cubic CsRbAgInCl6 [F-43m, no. 216] by DFT (PBEsol) (remark: doubtful) => hole mass (harmonic mean over directions) 0.609 m_e
NiHfO3 [R3c] by mBJ (remark: doubtful) => hole mass (harmonic mean over directions) 4.978 m_e